First-principles data

## beta-RbNdMo2O8
r²SCAN results
shear modulus μ: 15.6 GPa
Young's modulus: 40.2 GPa
Poisson coefficient: 0.29
crystallographic density Dx: 4.47 g/cm^3
bulk modulus (K): 27.6 GPa
universal anisotropy: 2.0

## Ho3GaS6 in Cmc21
r²SCAN results
shear modulus μ: 34.4 GPa
Young's modulus: 89.1 GPa
Poisson coefficient: 0.29
crystallographic density Dx: 5.59 g/cm^3
bulk modulus (K): 71.9 GPa
universal anisotropy: 0.48